compound & symmetry & system & theory & remark & result \\
\hline
BaSrSn$_2$Zn$_2$Sb$_4$ & Cm & - & OFR2 & - & N(E) within ~0.4 eV of E$_F$ 0.140 states/eV per atom \\
La$_2$CrAl$_3$ & P6$_3$/mmc & W on the Cr site ($\mathrm{W_{Cr}}$), 1 in every 6 substituted & WC & - & N(E) within ~0.4 eV of E$_F$ 0.731 states/eV per atom; spin polarisation near the Fermi level -4.22 %; M$_{tot}$ per cell 14.64 μB; largest local magnetic moment (spin contribution) 3.596 μB \\
HfNi$_{11}$P & C2/m & neutral missing Ni atom ($\mathrm{v_{Ni}}$) (next to 1 Hf, 12 Ni and 1 P), supercell of 26 atoms & HSEsol & - & N(E) within ~0.4 eV of E$_F$ 0.674 states/eV per atom \\
Sn$_5$Ge$_7$ & Cm & Sb on the Sn site ($\mathrm{Sb_{Sn}}$) (site 2 of 5), 1 in every 10 substituted & HSE06 hybrid DFT & - & N(E) within ~0.4 eV of E$_F$ 0.175 states/eV per atom \\
NbPtPd$_4$ & Cmmm & neutral antisite Pt on the Nb sublattice ($\mathrm{Pt_{Nb}}$), supercell of 36 atoms & HSE06 hybrid DFT & doubtful: the average over energy may be far from the value at the Fermi level itself, and can even change the other way & N(E) within ~0.4 eV of E$_F$ 0.458 states/eV per atom \\
Zr$_2$Pd$_4$ZnAl & P$\bar{3}$m1 & In on the Pd site ($\mathrm{In_{Pd}}$) (next to 4 Pd, 3 Zn and 4 Zr), 1 in every 16 substituted & DFT (PBEsol) & - & N(E) within ~0.4 eV of E$_F$ 0.567 states/eV per atom \\
FeSi2 & P4/mmm & - & HSEsol & - & N(E) within ~0.4 eV of E$_F$ 0.268 states/eV per atom \\
Zr$_{12}$AgAl$_3$ & P4/mmm & neutral antisite Ag on the Zr sublattice ($\mathrm{Ag_{Zr}}$) (site 2 of 5), supercell of 32 atoms & r2SCAN meta-GGA & - & N(E) within ~0.4 eV of E$_F$ 0.877 states/eV per atom \\
Al$_5$BN$_3$As$_3$ & P3m1 & neutral antisite B on the Al sublattice ($\mathrm{B_{Al}}$) (site 1 of 5), supercell of 48 atoms & DFT-LDA & - & N(E) within ~0.4 eV of E$_F$ 0.118 states/eV per atom \\
Hf$_3$ZrC$_2$N$_2$ & R3m & - & DFT-LDA & - & N(E) within ~0.4 eV of E$_F$ 0.235 states/eV per atom \\
Hf$_3$Si$_2$ & P4/mbm & - & r2SCAN-L & - & N(E) within ~0.4 eV of E$_F$ 0.646 states/eV per atom \\
full-Heusler Co$_2$FeAl & - & Sn on the Co site ($\mathrm{Sn_{Co}}$), 1 in every 16 substituted & DFT (PBEsol) & - & N(E) within ~0.4 eV of E$_F$ 0.603 states/eV per atom; spin polarisation near the Fermi level -33.12 %; M$_{tot}$ per cell 39.77 μB; largest local magnetic moment (spin contribution) 2.774 μB \\
Hf$_3$TiC$_4$ & C2/m & Ta on the Ti site ($\mathrm{Ta_{Ti}}$), 1 in every 6 substituted & DFT (PBEsol) & - & N(E) within ~0.4 eV of E$_F$ 0.164 states/eV per atom \\
Ti$_2$NbAl$_9$ & I4/mmm & neutral missing Ti atom ($\mathrm{v_{Ti}}$), supercell of 48 atoms & DFT (PBEsol) & - & N(E) within ~0.4 eV of E$_F$ 0.359 states/eV per atom \\
rocksalt TaC & Fm$\bar{3}$m & Cr on the Ta site ($\mathrm{Cr_{Ta}}$), 1 in every 16 substituted & DFT (PBEsol) & - & N(E) within ~0.4 eV of E$_F$ 0.352 states/eV per atom; spin polarisation near the Fermi level 7.31 %; largest local magnetic moment (spin contribution) 1.541 μB \\
Pd2Bi & P-62m & - & r2SCAN meta-GGA & - & N(E) within ~0.4 eV of E$_F$ 0.470 states/eV per atom \\
L12 TaCo$_3$ & - & Sb on the Ta site ($\mathrm{Sb_{Ta}}$), 1 in every 8 substituted & DFT (PBEsol) & - & N(E) within ~0.4 eV of E$_F$ 1.128 states/eV per atom \\
Hf4Zr3C2N5 & I4mm & P substituting for N (site 5 of 5), 20% P & HSEsol & - & N(E) within ~0.4 eV of E$_F$ 0.227 states/eV per atom \\
Co5Ni2Ga & Amm2 & Cd substituting for Ga, 1 in 4 & DFT (PBEsol) & - & N(E) within ~0.4 eV of E$_F$ 1.057 states/eV per atom; spin polarisation near the Fermi level -56.06 %; M$_{tot}$ per cell 34.01 μB; largest local magnetic moment (spin contribution) 1.694 μB \\
Ti3RePd10Cu2 & Pmmm & - & r2SCAN meta-GGA & - & N(E) within ~0.4 eV of E$_F$ 0.706 states/eV per atom; spin polarisation near the Fermi level 39.50 %; largest local magnetic moment (spin contribution) 2.554 μB \\
La$_5$Ru$_2$ & P$\bar{1}$ & - & r2SCAN meta-GGA & - & N(E) within ~0.4 eV of E$_F$ 0.911 states/eV per atom \\
Sr$_2$Cu$_3$InSn$_4$ & P$\bar{4}$m2 & - & HSE06 hybrid DFT & - & N(E) within ~0.4 eV of E$_F$ 0.275 states/eV per atom \\
Y6PSe3S2 & C2/m & neutral Se-on-S antisite, 36-atom cell & DFT (PBEsol) & - & N(E) within ~0.4 eV of E$_F$ 0.385 states/eV per atom \\
YHfB$_4$ & P$\bar{3}$m1 & Ti on the Hf site ($\mathrm{Ti_{Hf}}$), 1 in every 9 substituted & HSE06 hybrid DFT & - & N(E) within ~0.4 eV of E$_F$ 0.192 states/eV per atom \\
Zr$_2$PtSi$_2$ & P4/mbm & Au on the Pt site ($\mathrm{Au_{Pt}}$), 1 in every 6 substituted & r2SCAN meta-GGA & - & N(E) within ~0.4 eV of E$_F$ 0.393 states/eV per atom \\
Co$_2$AlSi$_2$ & P$\bar{3}$m1 & - & HSE12 & - & N(E) within ~0.4 eV of E$_F$ 0.221 states/eV per atom \\
NiAs-type SnCu & - & Ga on the Cu site ($\mathrm{Ga_{Cu}}$), 1 in every 16 substituted & optB88-vdW & doubtful & N(E) within ~0.4 eV of E$_F$ 0.327 states/eV per atom \\
epsilon-Ti$_2$N & P4$_2$/mnm & Ce on the Ti site ($\mathrm{Ce_{Ti}}$), Ce doping level: 12.5% & r2SCAN meta-GGA & - & N(E) within ~0.4 eV of E$_F$ 0.749 states/eV per atom \\
Ge$_3$Sn$_5$ & I$\bar{4}$2m & - & OFR2 & - & N(E) within ~0.4 eV of E$_F$ 0.068 states/eV per atom \\
Zr$_2$RuGa$_8$ & P4/mmm & - & DFT (PBEsol) & - & N(E) within ~0.4 eV of E$_F$ 0.373 states/eV per atom \\
2H-NbSe2 & P63/mmc & Fe substituting for Nb, 1 in 8 & r2SCAN+rVV10 & doubtful: the cells may be in different spin or electronic states, so their differences needn't come from the stated change & N(E) within ~0.4 eV of E$_F$ 0.326 states/eV per atom \\
MoSi2-type Au2Al & I4/mmm & - & AM05 & - & N(E) within ~0.4 eV of E$_F$ 0.234 states/eV per atom \\